Calculated properties

Q: What does LAK with a full core hole on r²SCAN geometries give for a random O atom in low-density amorphous InGaZnO₄ (5.53 g/cm³) (defect-free) (remark: such values missed their lab check; a learned potential made the glass)?
A: The onset of the O K-edge absorption (where the cross-section reaches 0.25 Mb, with 1 eV broadening, calibrated to ZnO's measured peak, mean over 32 sites) is 531.90 eV, the onset of the O K-edge absorption (where the cross-section reaches 0.25 Mb, with 1 eV broadening, calibrated to ZnO's measured peak, lowest of 32 sites) is 531.28 eV, the onset of the O K-edge absorption (where the cross-section reaches 0.25 Mb, with 1 eV broadening, calibrated to ZnO's measured peak, highest of 32 sites) is 532.63 eV, the scatter (1σ) of the onset of the O K-edge absorption (over 32 sites) is 0.43 eV, the onset of the O K-edge absorption (where the cross-section reaches 0.25 Mb, with 1 eV broadening, calibrated to ZnO's measured peak, mean over the 4 sites where it's bonded to 2 In and 1 Ga) is 531.82 eV and the onset of the O K-edge absorption (where the cross-section reaches 0.25 Mb, with 1 eV broadening, calibrated to ZnO's measured peak, mean over the 3 sites where it's bonded to 2 In, 1 Ga and 1 Zn) is 532.02 eV.

Q: What does HSE06 ΔSCF on r²SCAN+rVV10 geometries give for an N atom (in C8H25HfN4; bonded to H, 2 C and Hf; donating an H bond to O) of reacted Hf(NMe2)4 (turned into C8H25HfN4 (with H from the slab, on Hf and O)) on amorphous HfO2 with 6.7 OH per nm² (coverage 0.84 per nm²) (remark: not checked against measurements; one small patch, and a learned potential made the glass; other products may be lower)?
A: The core-level N 1s binding-energy shift (relative to N bonded to 2 C and Hf in gaseous Hf(NMe2)4) is 1.52 eV.

Task: estimate the transition-state theory on HSE06-D3(BJ)//r²SCAN+rVV10 with a ωB97M-V cluster correction result for the etch step (*GeF)(*Si)2SiF + HF(g) → (*Si)2SiF2 + *GeHF (HF breaking the Si-Ge dimer bond) on F-terminated Si₀.₅Ge₀.₅(100)-(2×1) with one F per dimer atom (initial coordination shell of Si: F at 1.60 Å, two Si at 2.35 and 2.36 Å, Ge at 2.47 Å, rupture of the 2.47 Å bond, supercell area 1.22 nm²) (remark: r2SCAN+rVV10 missed its lab check on barriers; one random arrangement of the alloy).
Answer: log10 of the rate of crossing the barrier in s⁻¹ (from the gas at 1 Torr, per free site, 25 °C) -12.9, log10 of the rate of crossing the barrier in s⁻¹ (from the gas at 1 Torr, per free site, 250 °C) -6.1, log10 of the rate of crossing the barrier in s⁻¹ (from the gas at 1 Torr, per free site, 600 °C) -2.4, log10 of the rate constant of crossing the barrier in s⁻¹ (from the adsorbed state, 25 °C) -9.1, log10 of the rate constant of crossing the barrier in s⁻¹ (from the adsorbed state, 250 °C) 0.4 and log10 of the rate constant of crossing the barrier in s⁻¹ (from the adsorbed state, 600 °C) 5.4

Task: estimate the r2SCAN result for cobalt at the coincidence-lattice interface of rhodium (111) with the tantalum-terminated (0001) face of WC-type TaN (areal solute density 1/1.00 nm⁻², commensurate 16:13 surface cells, θ = 13.9°, ε(TaN) = 1.5%, 1.5%) (remark: this method missed its lab check; an idealized interface, with no sites tried inside the TaN; the host has moments that may be an artifact; the conductor would break within itself first).
Answer: Rice-Wang change in the work of separation per solute atom (negative if embrittling) (solute on the Rh fracture surface) -0.21 eV and change in the work of separation per area (solute on the Rh fracture surface) -0.03 J/m²

Task: estimate the r2SCAN result for Pd_Ti at the unstable stacking fault along the 1/3[-12-10] slip path on (10-10) in hexagonal Ti (P6₃/mmc, no. 194) (remark: this method probably overstates the magnetism).
Answer: magnetic moment of Pd (on the site nearest the fault plane) 0.04 μB and magnetic moment of Pd (far from the fault) 0.00 μB

Q: What does r²SCAN+rVV10 give for Mg-doped wurtzite ZnO with Mg on 33.3% of cation sites ((0001)-oriented film at 0% biaxial strain, single Zn₃₂Mg₁₆O₄₈ special quasirandom structure, lowest unconstrained polarization-switching path found for 48 formula units)?
A: The volume per cation site (at the transition state) is 23.79 Å³, the c/a ratio (at the transition state) is 1.617 and the calculated band gap (at the transition state) is 2.01 eV.

Q: What does r²SCAN + transition-state theory give for oxygen vacancy in amorphous indium–gallium–zinc oxide (In:Ga:Zn atomic ratio 3:1:2) (simulation cell of 168 atoms, sample ID 5) (remark: a learned potential made the glass; not checked against measurements)?
A: The activation energy of the defect's diffusivity (charge +2, 100 to 400 °C) is 1.02 eV and the log10 of the diffusivity's Arrhenius prefactor in cm²/s (charge +2, 100 to 400 °C) is -1.5.

Q: What does HSE06-D3(BJ)//r²SCAN+rVV10 give for the ligand transfer F* + HCl → Cl* + HF, which hands Cl to a top Hf atom (originally bonded to 6 F) on amorphous HfF4 (1.39 nm² cell) (remark: not checked against measurements; one site of one small amorphous model)?
A: The adsorption energy before reaction (negative if bound) is -0.49 eV, the reaction energy (from the separated reactants to the separated products) is 0.10 eV, the reaction energy (from the separated reactants to the adsorbed products, before desorption) is -0.37 eV and the desorption energy of the gaseous product is 0.47 eV.

Task: estimate the transition-state theory on r²SCAN on r²SCAN+rVV10 geometries result for one CO molecule in porous organosilicate glass (SiCOH) with two methyl groups to three Si (modelled as Si27C18O45H54) (remark: not checked against measurements; the glass is a bond-switching model; uncertain by an order of magnitude or more; a real film may be far more permeable; in some cells what the saddle joins is unconfirmed, or a lower path may be missing, or the top is approximate, as no saddle converged, or the gas only turns or shifts at the saddle).
Answer: log10 of the permeability in mol/(m s Pa) (dilute gas, 25 °C, median over 5 cells) -13.3, log10 of the permeability in mol/(m s Pa) (dilute gas, 200 °C, median over 5 cells) -13.2 and log10 of the permeability in mol/(m s Pa) (dilute gas, 400 °C, median over 5 cells) -13.1

Task: estimate the optB86b-vdW result for a 0°-aligned SnS₂-on-GaSe heterobilayer in the AbbA CaB registry (site letters run upward, cations lowercase and anions uppercase, layers constrained to equal in-plane lattice constants) (remark: not checked against measurements; sensitive to the choice of valence shells).
Answer: energy relative to AbbA BcA stacking 7.05 meV per unit cell and interlayer spacing between the facing atomic planes 3.093 Å

Q: What does PBE0-D3(BJ) on r²SCAN+rVV10 geometries give for one HF molecule in SiBCN (amorphous, 8 at% H, model formula Si₂₈B₂₄N₅₄C₈H₁₀) (lowest-energy site in one cell, centered 2.56 Å from the nearest atom of the pristine glass, shortest contact H–N 1.70 Å) (remark: not checked against measurements; the glass is a bond-switching model; for the intact gas, which may also react with the glass)?
A: The solution energy (from the free gas, negative if bound) is -0.65 eV.

Q: What does r²SCAN+rVV10 give for an α-In2Se3-type monolayer of Ga2S3 (at +1% biaxial strain, relaxed from a polar start, fourfold metal below and sixfold above) (remark: not checked against measurements)?
A: The shortest Ga-S distance (Ga with 4 neighbors) is 2.19 Å, the longest Ga-S distance (Ga with 4 neighbors) is 2.33 Å, the shortest Ga-S distance (Ga with 6 neighbors) is 2.37 Å and the longest Ga-S distance (Ga with 6 neighbors) is 2.60 Å.

Q: What does PBEsol + Landauer transport give for the bcc Mo(110)/Mo(110) interface with 7.1 × 10¹⁴ Si atoms/cm² between the two sides (lower layer first, close-packed rows parallel) (remark: the same calculation in r2SCAN missed its lab check on sharp joins of pure metals; an idealized interface; a lower structure may exist)?
A: The specific resistance is 1.12 fΩ m², the mean electron reflection probability is 57.2 % and the Landauer conductance per area is 0.5108 ×10¹⁵ S/m².

Task: estimate the binary-encounter-Bethe (BEB) theory on Hartree-Fock orbitals with an ωB97M-V threshold result for gaseous NiF(dmamp) (name: (1-dimethylamino-2-methyl-2-propoxo)fluoronickel) (remark: not checked against measurements; its ionization threshold is unsure; Hartree-Fock's electronic state may differ from DFT's).
Answer: total electron-impact ionization cross section at 70 eV 20.6 Å², total electron-impact ionization cross section at 100 eV 21.0 Å², total electron-impact ionization cross section at 200 eV 18.0 Å², total electron-impact ionization cross section at 500 eV 11.3 Å² and total electron-impact ionization cross section at 1000 eV 7.07 Å²

Task: estimate the B2GP-PLYP-D3(BJ)//ωB97X-D3(BJ) result for the gas-phase dissociative ionization e⁻ + InCl(OEt) → InCl + OEt⁺ (rearranged) + 2 e⁻ (remark: not checked against measurements).
Answer: thermochemical threshold energy at 0 K 7.31 eV

Q: What does transition-state theory on rev-vdW-DF2//r²SCAN+rVV10 give for the etch step (*O)3Si(CH3) + HF(g) → (*O)3SiF + CH4(g) (HF replacing CH3) on amorphous SiO₂ surface bearing 4.1 Si-CH₃ groups per square nanometer (Si site with initial Si-O bond lengths of 1.61, 1.64 and 1.66 Å and Si-C of 1.84 Å, cleavage of the 1.84 Å bond, 1.45 nm² surface cell) (remark: r2SCAN+rVV10 missed its lab check on barriers; may include the release of crowding strain; one patch of a glass that a learned potential made; one site of one small amorphous model)?
A: The log10 of the rate of crossing the barrier in s⁻¹ (from the gas at 1 Torr, per free site, 25 °C) is -22.9, the log10 of the rate of crossing the barrier in s⁻¹ (from the gas at 1 Torr, per free site, 250 °C) is -12.1, the log10 of the rate of crossing the barrier in s⁻¹ (from the gas at 1 Torr, per free site, 600 °C) is -6.2, the log10 of the rate constant of crossing the barrier in s⁻¹ (from the adsorbed state, 25 °C) is -20.0, the log10 of the rate constant of crossing the barrier in s⁻¹ (from the adsorbed state, 250 °C) is -6.5 and the log10 of the rate constant of crossing the barrier in s⁻¹ (from the adsorbed state, 600 °C) is 0.7.

Task: estimate the HSE06 ΔSCF on r²SCAN+rVV10 geometries result for a C atom (in C9H24HfN3; bonded to 3 H and N; one of 3 alike) of the adsorbed product of the step O-H* + Hf(NEtMe)4 → O-Hf(NEtMe)3* + HNEtMe on Ge(100)-2×1 surface saturated with H–Ge–Ge–OH dimers, all oriented the same way within a row (adsorption density 0.78 nm⁻²) (remark: not checked against measurements; the product may have lower forms).
Answer: core-level C 1s binding-energy shift (relative to C bonded to 3 H and N in gaseous Hf(NEtMe)4) -0.29 eV

Q: What does rev-vdW-DF2//r²SCAN+rVV10 give for O3 adsorbed on a free monolayer of WS2 (coverage 0.72 per nm², intact) (remark: not checked against measurements)?
A: The adsorption energy (negative if bound) is -0.26 eV.

Q: What does r2SCAN give for cleavage fracture on a (111) plane decorated with Cr_Cu substitutional defects in cubic Cu (Fm-3m, no. 225) (Cr coverage 4.52 atoms nm⁻² or 1 per 4 primitive 1×1 cells, no net cell charge, cleavage through a 2.06 Å interlayer gap) (remark: this method missed its lab check)?
A: The change in the relaxed work of separation per Cr atom (its segregation energy from the crystal to the new surface, negative if it embrittles) is -0.08 eV and the relative change in the relaxed work of separation (from the pure crystal's) is -1.8 %.

Q: What does transition-state theory on r²SCAN+rVV10 give for the reaction [C5H7O2]* + MoCl5 → Cl* + [C5H7O2]MoCl4* at a full inhibitor layer of acetylacetone (enol) (bound by Hacac → C5H7O2* + ½ H2; 2.7 per nm²) on bare W(110) surface (cell footprint 1.48 nm², gas pressure set to 10 Pa) (remark: not checked against measurements; a lower path may exist; from a constrained structure, not a true saddle; the top may be a constrained point on the way into the layer; with estimated vibrations)?
A: The Arrhenius activation energy of the reaction from the adsorbed state (400 °C) is 0.78 eV, the log10 of the prefactor of the reaction from the adsorbed state in s⁻¹ (400 °C) is 13.6, the log10 of the rate constant of the reaction from the adsorbed state in s⁻¹ (400 °C) is 7.7 and the log10 of the forward rate per site in s⁻¹, ignoring the reverse reaction (400 °C) is 4.1.

Task: estimate the rev-vdW-DF2 result for an adlayer of cymene on Ru(10-11) (1.59 nm² cell, cymene: p-cymene) (remark: not checked against measurements).
Answer: mean adsorption energy per adsorbate (negative if bound) (0.6 per nm²) -2.98 eV, mean adsorption energy per adsorbate (negative if bound) (1.3 per nm²) -2.75 eV and mean adsorption energy per adsorbate (negative if bound) (1.9 per nm²) -2.62 eV

Q: What does r²SCAN+rVV10 give for an unsupported 6-cation-layer (010) slab cleaved from ferroelectric o-Hf₀.₅Zr₀.₅O₂ (Pca21) ([001] polar axis, Hf and Zr on alternating atomic planes, pristine surfaces) (remark: the same calculation in HSE06 missed its lab check; the k-mesh can miss a band edge)?
A: The ionisation energy (from the bulk band edge, mean of both faces) is 7.72 eV.

Q: What does r²SCAN+rVV10//rev-vdW-DF2 give for the reaction Co(CO)* → Co* + CO* on Si-terminated CoSi2(111) precovered with 2.7 Co per nm² (slab area 1.12 × 10⁻¹⁴ cm² per cell) (remark: the same calculation in rev-vdW-DF2 missed its lab check on clean surfaces' barriers; may include the slab's own magnetism; only an estimate, as no saddle converged)?
A: The activation barrier from the adsorbed reactant is 1.18 eV and the energy of the transition state less that on the clean surface, both relative to the gas is -0.18 eV.

Q: What does HSE06 (relaxed in HSE06) give for oxygen vacancy in amorphous indium–gallium–zinc oxide (In:Ga:Zn atomic ratio 2:1:2) (27 potential electron traps sampled, Fermi level at the conduction band bottom) (remark: a learned potential made the glass; not checked against measurements)?
A: The share of sites whose stable charge is +2 is 78 % and the share of sites whose stable charge is 0 is 22 %.